Simulation summary

1. amorphous In-Ga-Zn-O (In:Ga:Zn = 10:1:1), metal with a share of the trapped electrons at an O vacancy (charge 0): r2SCAN meta-GGA (remark: such values missed their lab check, which had only other elements; a learned potential made the glass; some sites may ionize in a larger cell; some sites include a lasting rearrangement of the glass) size of the quadrupole coupling C_Q of ¹¹⁵In (mean over the 11 sites where it's bonded to 5 O) 170 MHz